{"compound": "bare Ru(0001)", "system": "C atom (in CH3Al; bonded to 3 H and Al) of reacted AlMe3 (split into CH3Al (on Ru) and 2 × CH3 (on Ru)), coverage 0.99 per nm²", "method": "PBEsol ΔSCF on r2SCAN+rVV10 geometries", "remark": "its lab check passed, but had no case like this; other products may be lower", "C 1s BE (vs. EF, one-point calibration to experiment) [eV]": 283.60}
{"compound": "a-Ta2O5 (4.7 OH/nm²)", "system": "reaction HfCp2Cl2 → HfC10H10Cl* + Cl* (HfCp2Cl2 = dichlorobis(cyclopentadienyl)hafnium), 1.27 nm² cell", "method": "HSE06-D3(BJ)//r2SCAN+rVV10", "remark": "not checked against measurements; one patch of a glass that a learned potential made; other bonds change too; the slab has a lower form", "ΔEr for forming the adsorbed products from the non-interacting reactants [eV]": -1.94}